Computed values

compound  space group  system  functional  remark  result
(1 1 0)-oriented PtFe4 surface  #87  9.2 Å thick film  DFT-PBEsol  -  work function φ 4.05 eV
beta-HgS  F-43m  Ti substituting for Hg, 1 in 27  DFT-PBEsol  doubtful: the moment doesn't fit the electron count, so bands are partly filled on this k-mesh  net magnetic moment of the simulation cell (spin only) 0.656 μB; largest on-site spin moment 0.393 μB